Sr<sub>2</sub>TiO<sub>4</sub> in the Ruddlesden-Popper structure with 1 substitutional Ca on the Sr sublattice per 4-formula-unit cell, stress-free, space group Cm | LDA (remark: not checked against measurements) | calculated bandgap 1.99 eV